DFT results

[r²SCAN] rock-salt zirconium carbide [Fm3̄m], (100) face, ZrC termination above ZrC: work function = 4.10 eV [experimental value: ZrC (Fm-3m): work function 3.94 eV (thermionic emission)]